Simulation summary

| Compound | Case | Theory | Remark | Transition-state energy relative to the adsorbed reactant [eV] |
|---|---|---|---|---|
| surface reaction CH₃C(O)CC(CH₃)O_ads → CH₃CCC(CH₃)O_ads + O_ads on single-crystal Mo(110) | - | RPBE//rev-vdW-DF2 | - | 0.47 |
| reaction Ru(acac)2(CO)* → Ru(acac)2* + CO* on Ru(0001) | acac: acetylacetonate | r²SCAN+rVV10//rev-vdW-DF2 | the same calculation in rev-vdW-DF2 missed its lab check | 0.61 |